We ran rev-vdW-DF2 on the band of the Si-O stretch of OH bonded to Si (2 modes per cell) at the reacting site after the step O-H* + Si(nPr)(OMe)3 → O-Si(nPr)(OMe)2* + MeOH on amorphous SiO2 with 4.1 OH per nm² (1.5 nm² cell) (remark: such values missed their lab check in r2SCAN+rVV10; one small patch, and a learned potential made the glass; the product may have lower forms; less sure, as it couples to atoms that were held) and found that its intensity-weighted centroid of the harmonic frequencies is 932 cm^-1. When a gain peak (mostly the bend of NH bonded to two Si) in the infrared difference spectrum (after less before, reacting groups only, field normal to the surface, 20 cm-1 line width) of the step N-H* + SiMe3Cl → N-SiMe3* + HCl on β-phase Si3N4 (0001) surface with areal densities of 6.0 NH2/nm² and 6.0 NH/nm² (1.5 nm² cell) is calculated with r2SCAN+rVV10 (remark: such values missed their lab check in r2SCAN+rVV10; the product may have lower forms), the vibrational frequency in the harmonic approximation is 1273 cm^-1. When a gain peak (mostly the antisymmetric stretch of H bonded to Hf and Si; the higher in wavenumber of 2 such) in the infrared difference spectrum (after less before, reacting groups only, field normal to the surface, 20 cm-1 line width) of the step O-H* + SiH3(NSi2H6) → O-SiH3* + disilazane on hydroxylated (-111) surface of monoclinic HfO2 with 2.3 terminal OH/nm² and 2.3 bridging OH/nm² (1.3 nm² cell) is calculated with r2SCAN+rVV10 (remark: such values missed their lab check in r2SCAN+rVV10; the product may have lower forms), the vibrational frequency in the harmonic approximation is 1676 cm^-1. When the complex formed by an interstitial H atom and a missing Cd atom in CdTe (charge +1, Cs symmetry, local vibrational mode: the 3rd highest of 3 found about its light atoms, a bend or wag of H across its bond to Te) is calculated with RPBE at r2SCAN's lattice, the harmonic vibrational frequency (64-site supercell, single k-point) is 366 cm^-1. We ran rev-vdW-DF2 on the band of the in-plane vibration of H bonded to three Ru (2 modes per cell) at the reacting site after the step Pt(MeCp)Me3 → C9H15Pt* + H* (Pt(MeCp)Me3 dissociates at a C-H bond of the ring's methyl) on bare Ru(0001) (1.0 nm² cell) (remark: such values missed their lab check in r2SCAN+rVV10; the product may have lower forms) and found that its intensity-weighted centroid of the harmonic frequencies is 691 cm^-1. We ran GGA-PBEsol on the band of the Mo-Si stretch of Si bonded to Mo and three Si (mixed with the motion of the slab's own bonds; one mode per cell) at the reacting site after the step Si-H* + Mo(NtBu)2(NMe2)2 → Si-Mo(NtBu)2(NMe2)* + HNMe2 on H-passivated Si(100)-2×1 surface made up of H–Si–Si–H dimers (1.2 nm² cell) (remark: the product may have lower forms) and found that its vibrational frequency in the harmonic approximation is 373 cm^-1. When the band of the O-H stretch of weakly hydrogen-bonded OH bonded to two Zn (one mode per cell) at the reacting site before the step O-H* + O-SiH3* → (O)2SiH2* + H2 (earlier: SiH3(NiPr2) binds at O-H and loses NiPr2 as HNiPr2) on a-InGaZnO4 (6.9 OH/nm²) (1.2 nm² cell) is calculated with rev-vdW-DF2 (remark: such values missed their lab check in r2SCAN+rVV10; one small patch, and a learned potential made the glass), the vibrational frequency in the harmonic approximation is 3494 cm^-1. We ran rev-vdW-DF2 on the band of the Ge-N stretch of N bonded to two C and Ge (mixed with the motion of the slab's own bonds; the lower in wavenumber of 2 such; one mode per cell) at the reacting site after the step Hf(NEtMe)4 → Hf(NEtMe)3* + NEtMe* on clean germanium (100) surface with p(2×2) dimer buckling (1.3 nm² cell) (remark: the product may have lower forms) and found that its vibrational frequency in the harmonic approximation is 312 cm^-1.